Simulation summary

crystal & system & method & remark & mean W-H nearest-neighbour distance for bonds between added atoms and the substrate [Å] \\
\hline
(100) surface of body-centered cubic tungsten with 8.1 hydrogen atoms per square nanometer randomly deposited and then annealed & averaged over 2 independent structures, in-plane cell area 161 Å² & r²SCAN & the bare face reconstructs in this cell & 1.90 \\